| Compound | Space group | System | Theory | Result |
|---|---|---|---|---|
| gallium antimonide | F-43m | C_Sb at the Sb core of the 30° Shockley partial dislocation, Burgers vector 1/6⟨112⟩, line along ⟨110⟩, glide plane (111), core structure: glide set, with its core atoms paired along the line, one defect per 17.3 Å of line | r2SCAN meta-GGA | nearest-neighbor distance of C at the dislocation core, charge state -1 2.03 Å; Loewdin partial charge of the carbon atom at the dislocation core, for overall defect charge -1 -0.73 e; lowest-energy site to core center distance (q = -1) 4.8 Å; ΔV/V (Voronoi) of its most favorable site in the clean core (q = -1) -4.3 % |
| GaAs | F-43m | C on Ga's site at the Ga core of the Frank partial of vacancy type, Burgers vector 1/3⟨111⟩, line along ⟨110⟩, fault plane (111), lowest core structure found, one defect per 16.0 Å of line | r2SCAN meta-GGA | d_min(C–X) in bulk, X = any neighboring atom, charge state +1 2.11 Å; Lowdin charge of C, bulk defect in charge state +1 -0.46 e |